First-principles data

[PBEsol on HSE06 bands + SOC] InScN2 in P3m1, #156, -3% biaxial strain in the (0001) plane: directionally averaged electron mobility at 300 K = 640.6 cm2/V·s, average electron mobility μe parallel to the strain plane at 300 K = 739.6 cm2/V·s, mobility of electrons along the normal to the strained plane at T = 300 K = 442.6 cm2/V·s, μh (300 K, directional average) = 23.81 cm2/V·s, ⟨μh⟩ in the strained plane (300 K) = 35.19 cm2/V·s